Task: estimate the rSCAN result for scheelite-type YVO4 (#88) (remark: doubtful: it includes the strain energy of another functional's geometry).
Answer: relative energy E_rel (reference: I41/amd structure) 20.34 meV/atom